First-principles data

ordered ScIn$_{0.5}$Al$_{0.5}$ in P4/mmm, #123 was studied in r2SCAN meta-GGA, where its volume-normalized absorption cross section of a small nanosphere in water (400–700 nm) equals 16 μm²/μm³ and its volume-normalized absorption cross section of a small nanosphere in water (700–1350 nm) equals 6.8 μm²/μm³. Ca$_{2}$Zn$_{3}$In$_{5}$ in Ibam, #72 was studied in r2SCAN meta-GGA, where its volume-normalized absorption cross section of a small nanosphere in water (400–700 nm) equals 10 μm²/μm³ and its volume-normalized absorption cross section of a small nanosphere in water (700–1350 nm) equals 4.6 μm²/μm³. Au3SiBi in Pmn21 was studied in r2SCAN meta-GGA, where its volume-normalized absorption cross section of a small nanosphere in water (400–700 nm) equals 12 μm²/μm³ and its volume-normalized absorption cross section of a small nanosphere in water (700–1350 nm) equals 3.7 μm²/μm³. La$_{8}$Bi$_{4}$SbTe$_{3}$ in R$\bar{3}$m, #166 was studied in r2SCAN+rVV10, where its volume-normalized absorption cross section of a small nanosphere in water (400–700 nm) equals 11 μm²/μm³ and its volume-normalized absorption cross section of a small nanosphere in water (700–1350 nm) equals 6.6 μm²/μm³. Within r2SCAN meta-GGA, HfAgZn$_{14}$ in Amm2, #38 is found to have a volume-normalized absorption cross section of a small nanosphere in water (400–700 nm) of 8.2 μm²/μm³ and a volume-normalized absorption cross section of a small nanosphere in water (700–1350 nm) of 2.7 μm²/μm³. Within r2SCAN+rVV10, Zr$_{2}$Te$_{3}$ in P2$_{1}$/m, #11 is found to have a volume-normalized absorption cross section of a small nanosphere in water (400–700 nm) of 14 μm²/μm³ and a volume-normalized absorption cross section of a small nanosphere in water (700–1350 nm) of 8.2 μm²/μm³. Within r2SCAN meta-GGA, La$_{3}$PdPt$_{2}$ in R$\bar{3}$c, #167 is found to have a volume-normalized absorption cross section of a small nanosphere in water (400–700 nm) of 22 μm²/μm³ and a volume-normalized absorption cross section of a small nanosphere in water (700–1350 nm) of 6.9 μm²/μm³. Within r2SCAN meta-GGA, HgPtO$_{2}$ in R$\bar{3}$m, #166 is found to have a volume-normalized absorption cross section of a small nanosphere in water (400–700 nm) of 20 μm²/μm³ and a volume-normalized absorption cross section of a small nanosphere in water (700–1350 nm) of 8.1 μm²/μm³. Cu$_{5}$Ag$_{2}$ in C2/m, #12 was studied in r2SCAN meta-GGA, where its volume-normalized absorption cross section of a small nanosphere in water (400–700 nm) equals 30 μm²/μm³ and its volume-normalized absorption cross section of a small nanosphere in water (700–1350 nm) equals 1.0 μm²/μm³. G-phase Zr$_{6}$Ni$_{16}$Ge$_{7}$ was studied in r2SCAN meta-GGA, where its volume-normalized absorption cross section of a small nanosphere in water (400–700 nm) equals 15 μm²/μm³ and its volume-normalized absorption cross section of a small nanosphere in water (700–1350 nm) equals 5.6 μm²/μm³. Ta4Nb3 in R-3m was studied in r2SCAN meta-GGA, where its volume-normalized absorption cross section of a small nanosphere in water (400–700 nm) equals 16 μm²/μm³ and its volume-normalized absorption cross section of a small nanosphere in water (700–1350 nm) equals 4.2 μm²/μm³. Ag$_{4}$SnSb in P4mm, #99 was studied in r2SCAN meta-GGA, where its volume-normalized absorption cross section of a small nanosphere in water (400–700 nm) equals 16 μm²/μm³ and its volume-normalized absorption cross section of a small nanosphere in water (700–1350 nm) equals 3.9 μm²/μm³. Within r2SCAN+rVV10, ZnInSb in Pnma, #62 is found to have a volume-normalized absorption cross section of a small nanosphere in water (400–700 nm) of 6.3 μm²/μm³ and a volume-normalized absorption cross section of a small nanosphere in water (700–1350 nm) of 1.7 μm²/μm³. Within r2SCAN meta-GGA, Ni$_{9}$SnGe$_{2}$ in P4/mmm, #123 is found to have a volume-normalized absorption cross section of a small nanosphere in water (400–700 nm) of 19 μm²/μm³ and a volume-normalized absorption cross section of a small nanosphere in water (700–1350 nm) of 2.4 μm²/μm³. Ru$_{2}$MoGa in P4/mmm, #123 was studied in r2SCAN meta-GGA, where its volume-normalized absorption cross section of a small nanosphere in water (400–700 nm) equals 8.3 μm²/μm³ and its volume-normalized absorption cross section of a small nanosphere in water (700–1350 nm) equals 3.7 μm²/μm³. MgRh$_{2}$In in Fm$\bar{3}$m, #225 was studied in r2SCAN meta-GGA, where its volume-normalized absorption cross section of a small nanosphere in water (400–700 nm) equals 20 μm²/μm³ and its volume-normalized absorption cross section of a small nanosphere in water (700–1350 nm) equals 7.0 μm²/μm³. VIrAl$_{2}$ in P4/mmm, #123 was studied in r2SCAN meta-GGA, where its volume-normalized absorption cross section of a small nanosphere in water (400–700 nm) equals 13 μm²/μm³ and its volume-normalized absorption cross section of a small nanosphere in water (700–1350 nm) equals 2.8 μm²/μm³. Within r2SCAN+rVV10, Ca$_{4}$La$_{2}$Sb$_{3}$O$_{2}$ in I4/mmm, #139 is found to have a volume-normalized absorption cross section of a small nanosphere in water (400–700 nm) of 9.2 μm²/μm³ and a volume-normalized absorption cross section of a small nanosphere in water (700–1350 nm) of 2.5 μm²/μm³. ScPt in Pnma, #62 was studied in r2SCAN meta-GGA, where its volume-normalized absorption cross section of a small nanosphere in water (400–700 nm) equals 15 μm²/μm³ and its volume-normalized absorption cross section of a small nanosphere in water (700–1350 nm) equals 7.0 μm²/μm³. Within r2SCAN meta-GGA, ThCr2Si2 in I4/mmm is found to have a volume-normalized absorption cross section of a small nanosphere in water (400–700 nm) of 11 μm²/μm³ and a volume-normalized absorption cross section of a small nanosphere in water (700–1350 nm) of 3.4 μm²/μm³. Within r2SCAN meta-GGA, Mn$_{6}$NiGaN$_{2}$ in Fm$\bar{3}$m, #225 is found to have a volume-normalized absorption cross section of a small nanosphere in water (400–700 nm) of 14 μm²/μm³ and a volume-normalized absorption cross section of a small nanosphere in water (700–1350 nm) of 6.3 μm²/μm³. Ti$_{2}$Co$_{3}$In in P4/mmm, #123 was studied in r2SCAN meta-GGA, where its volume-normalized absorption cross section of a small nanosphere in water (400–700 nm) equals 7.9 μm²/μm³ and its volume-normalized absorption cross section of a small nanosphere in water (700–1350 nm) equals 3.3 μm²/μm³. Pd12Ga3Al in P4/mmm was studied in r2SCAN meta-GGA, where its volume-normalized absorption cross section of a small nanosphere in water (400–700 nm) equals 13 μm²/μm³ and its volume-normalized absorption cross section of a small nanosphere in water (700–1350 nm) equals 4.8 μm²/μm³. Within r2SCAN meta-GGA, Tm$_{3}$InN in Pm$\bar{3}$m, #221 is found to have a volume-normalized absorption cross section of a small nanosphere in water (400–700 nm) of 13 μm²/μm³ and a volume-normalized absorption cross section of a small nanosphere in water (700–1350 nm) of 1.7 μm²/μm³. Within r2SCAN meta-GGA, MgZn$_{11}$Ga in C2/m, #12 is found to have a volume-normalized absorption cross section of a small nanosphere in water (400–700 nm) of 5.4 μm²/μm³ and a volume-normalized absorption cross section of a small nanosphere in water (700–1350 nm) of 1.5 μm²/μm³. Th5Sn4 in P63/mcm was studied in r2SCAN meta-GGA, where its volume-normalized absorption cross section of a small nanosphere in water (400–700 nm) equals 14 μm²/μm³ and its volume-normalized absorption cross section of a small nanosphere in water (700–1350 nm) equals 4.2 μm²/μm³. Zr$_{6}$RuAs$_{2}$ in P$\bar{6}$2m, #189 was studied in r2SCAN meta-GGA, where its volume-normalized absorption cross section of a small nanosphere in water (400–700 nm) equals 14 μm²/μm³ and its volume-normalized absorption cross section of a small nanosphere in water (700–1350 nm) equals 4.2 μm²/μm³. Within r2SCAN+rVV10, ScPTe in Pmm2 is found to have a volume-normalized absorption cross section of a small nanosphere in water (400–700 nm) of 10 μm²/μm³ and a volume-normalized absorption cross section of a small nanosphere in water (700–1350 nm) of 3.5 μm²/μm³. Within r2SCAN meta-GGA, SrAuZn$_{2}$Sn in Imm2, #44 is found to have a volume-normalized absorption cross section of a small nanosphere in water (400–700 nm) of 19 μm²/μm³ and a volume-normalized absorption cross section of a small nanosphere in water (700–1350 nm) of 5.8 μm²/μm³. Within r2SCAN meta-GGA, Y5AuZn4 in P4/mmm is found to have a volume-normalized absorption cross section of a small nanosphere in water (400–700 nm) of 18 μm²/μm³ and a volume-normalized absorption cross section of a small nanosphere in water (700–1350 nm) of 7.2 μm²/μm³. Ba$_{4}$Cu$_{3}$In in Pmm2, #25 was studied in r2SCAN meta-GGA, where its volume-normalized absorption cross section of a small nanosphere in water (400–700 nm) equals 31 μm²/μm³ and its volume-normalized absorption cross section of a small nanosphere in water (700–1350 nm) equals 6.9 μm²/μm³. V$_{6}$GaP in Pm$\bar{3}$, #200 was studied in r2SCAN meta-GGA, where its volume-normalized absorption cross section of a small nanosphere in water (400–700 nm) equals 10 μm²/μm³ and its volume-normalized absorption cross section of a small nanosphere in water (700–1350 nm) equals 3.9 μm²/μm³.